Calculated properties

DFT-PBEsol gives a (110)-oriented ordered FeGe₀.₅Si₀.₅ surface (P4/mmm, tetragonal) (9.9 Å thin film) an average nearest-neighbor distance of 2.366 Å, a slab thickness between the outermost nuclei of 8.460 Å and a shortest interatomic distance of 2.332 Å.
hybrid DFT (HSE06) predicts that a (001)-oriented clinopyroxene FeLiSi₂O₆ surface (C2/c, monoclinic) (9.9 Å thin film) (remark: not the ground state) has an average nearest-neighbor distance of 1.664 Å, a slab thickness between the outermost nuclei of 9.264 Å and a shortest interatomic distance of 1.559 Å.
hybrid DFT (HSE06) predicts that a (110)-oriented ordered Mg₀.₂Cd₀.₈O surface (I4/mmm, tetragonal) (6.9 Å thin film) has an average nearest-neighbor distance of 2.224 Å, a slab thickness between the outermost nuclei of 4.726 Å and a shortest interatomic distance of 2.037 Å.
DFT (r2SCAN) gives a (110)-oriented W₈Ti surface (I4/mmm, tetragonal) (20.1 Å thin film) an average nearest-neighbor distance of 2.711 Å, a slab thickness between the outermost nuclei of 17.86 Å and a shortest interatomic distance of 2.674 Å.
DFT (r2SCAN) predicts that a (100)-oriented NiPt₂ surface (I4/mmm, tetragonal) (8.1 Å thin film) has an average nearest-neighbor distance of 2.487 Å, a slab thickness between the outermost nuclei of 6.577 Å and a shortest interatomic distance of 2.334 Å.
DFT (r2SCAN) predicts that a (100)-oriented Hf₃C₂O surface (C2/m, monoclinic) (14.6 Å thin film) has an average nearest-neighbor distance of 2.217 Å, a slab thickness between the outermost nuclei of 12.86 Å and a shortest interatomic distance of 2.133 Å.
hybrid DFT (HSE06) predicts that a (110)-oriented pyrite-type MgO₂ surface (3.4 Å thin film) has an average nearest-neighbor distance of 1.619 Å, a slab thickness between the outermost nuclei of 2.483 Å and a shortest interatomic distance of 1.474 Å.
DFT (r2SCAN) gives a (101̄0)-oriented AlZn₂AgLa₄ surface (R3̄m, rhombohedral) (4.6 Å thin film) an average nearest-neighbor distance of 3.017 Å, a slab thickness between the outermost nuclei of 3.368 Å and a shortest interatomic distance of 2.801 Å.
hybrid DFT (HSE06) predicts that a (001)-oriented Pb₂SrF₆ surface (Immm, orthorhombic) (6.2 Å thin film) has an average nearest-neighbor distance of 2.433 Å, a slab thickness between the outermost nuclei of 3.930 Å and a shortest interatomic distance of 2.409 Å.
DFT (r2SCAN) predicts that a (112̄0)-oriented ZnLaSi surface (P6̄m2, hexagonal) (10.4 Å thin film) has an average nearest-neighbor distance of 2.645 Å, a slab thickness between the outermost nuclei of 8.419 Å and a shortest interatomic distance of 2.377 Å.
DFT (r2SCAN) gives a (010)-oriented NiIrY₂ surface (Amm2, orthorhombic) (5.8 Å thin film) an average nearest-neighbor distance of 2.646 Å, a slab thickness between the outermost nuclei of 4.029 Å and a shortest interatomic distance of 2.396 Å.
DFT (r2SCAN) predicts that a (100)-oriented MoTaO₄ surface (Cmmm, orthorhombic) (13.9 Å thin film) has an average nearest-neighbor distance of 1.968 Å, a slab thickness between the outermost nuclei of 13.38 Å and a shortest interatomic distance of 1.869 Å.